DFT results

1. Fe3TaB2 in P6/mmm, No. 191, no spin: r²SCAN density 10.48 g/cm³, cohesive energy per atom 5.85 eV per atom, electronic DOS g(EF) 0.91 per eV per atom
2. PdRbCs in F-43m, No. 216: r²SCAN density 3.84 g/cm³, cohesive energy per atom 1.75 eV per atom
3. Al3Hf2C4 in R-3m, No. 166: r²SCAN density 7.64 g/cm³, formation energy with respect to competing phases 16 meV per atom, cohesive energy per atom 6.60 eV per atom, electronic DOS g(EF) 0.09 per eV per atom
4. Cs3MgCl5 in I4/mcm: GGA-PBE density 2.96 g/cm³, formation energy with respect to competing phases -2 meV per atom, cohesive energy per atom 3.21 eV per atom
5. Cr2ScTlO8 in P-3m1, No. 164: r²SCAN density 3.99 g/cm³, formation energy with respect to competing phases -62 meV per atom, cohesive energy per atom 5.17 eV per atom
6. TiO2 in P-3m1: r²SCAN density 3.64 g/cm³, cohesive energy per atom 6.61 eV per atom; vs measured: TiO2 (phase not stated): cohesive energy = 6.47 eV per atom; TiO2 (tetragonal 4/mmm): density = 4250 kg/m³ (single crystal)
7. ordered SrSe0.5S0.5 in R-3m, No. 166: r2SCAN+rVV10 density 4.13 g/cm³, formation energy with respect to competing phases 6 meV per atom, cohesive energy per atom 4.85 eV per atom
8. Ga5CoLu in P4/mmm, No. 123: GGA-PBEsol density 8.57 g/cm³, electronic DOS g(EF) 0.27 per eV per atom
9. HgSrO2 in R-3m, No. 166: GGA-PBE density 6.36 g/cm³, formation energy with respect to competing phases -195 meV per atom, cohesive energy per atom 3.72 eV per atom
10. bismuth(III) telluride (Bi2Te3) in R-3m, No. 166: GGA-PBE density 7.20 g/cm³, formation energy with respect to competing phases -61 meV per atom, cohesive energy per atom 2.70 eV per atom; vs measured: density = 7.859 g/cm³ (hexagonal, 298 K), cohesive energy = 2.34 eV per atom (heats of formation)
11. PdF2 in I41/amd: r²SCAN density 5.34 g/cm³, cohesive energy per atom 3.30 eV per atom; vs measured: PdF2 (phase not stated): cohesive energy = 3.46 eV per atom (heats of formation); PdF2 (rutile, P42/mnm): density = 5.85 g/cm³
12. SrTh2I6 in C2/m: r2SCAN+rVV10 density 6.12 g/cm³, formation energy with respect to competing phases 39 meV per atom, cohesive energy per atom 3.98 eV per atom
13. Rb2MgSiS4 in I-4: r2SCAN+rVV10 density 2.74 g/cm³, formation energy with respect to competing phases 54 meV per atom, cohesive energy per atom 3.94 eV per atom
14. CoSbAs in Fdd2, No. 43: GGA-PBE density 7.89 g/cm³, formation energy with respect to competing phases 7 meV per atom, cohesive energy per atom 3.82 eV per atom, electronic DOS g(EF) 0.05 per eV per atom
15. CsOH·4H2O in Amm2, No. 38: r2SCAN+rVV10 density 2.69 g/cm³, formation energy with respect to competing phases 31 meV per atom, cohesive energy per atom 3.56 eV per atom
16. GaMn2Sc in Pmmn, No. 59: r²SCAN density 5.83 g/cm³, cohesive energy per atom 3.55 eV per atom, electronic DOS g(EF) 0.56 per eV per atom
17. Ni3Hg2F12 in R-3, No. 148: r2SCAN+U density 6.14 g/cm³, formation energy with respect to competing phases 11 meV per atom
18. indium(I) iodide (InI) in Pm-3m, No. 221: r2SCAN+rVV10 density 5.57 g/cm³, formation energy with respect to competing phases 60 meV per atom, cohesive energy per atom 2.51 eV per atom; vs measured: InI (Cmcm): density = 5.32 g/cm³, cohesive energy = 2.35 eV per atom
19. PtLaP in I4_1md, No. 109: r²SCAN density 9.52 g/cm³, cohesive energy per atom 5.88 eV per atom, electronic DOS g(EF) 0.41 per eV per atom
20. FeK2O3 in Cmcm, No. 63: r2SCAN+U density 2.81 g/cm³, formation energy with respect to competing phases 63 meV per atom
21. Pb2K2Se3 in I2_13, No. 199: r2SCAN+rVV10 density 5.76 g/cm³, cohesive energy per atom 3.24 eV per atom
22. Ni2YGe2 in I4/mmm, No. 139: r²SCAN density 7.34 g/cm³, formation energy with respect to competing phases -44 meV per atom, cohesive energy per atom 4.95 eV per atom, electronic DOS g(EF) 0.61 per eV per atom
23. Rh2ZnAl in P4/mmm: r²SCAN density 9.37 g/cm³, formation energy with respect to competing phases -10 meV per atom, cohesive energy per atom 4.84 eV per atom, electronic DOS g(EF) 0.27 per eV per atom
24. Ga3Co5 in Immm, No. 71: r²SCAN density 8.99 g/cm³, formation energy with respect to competing phases 29 meV per atom, cohesive energy per atom 4.13 eV per atom, electronic DOS g(EF) 0.56 per eV per atom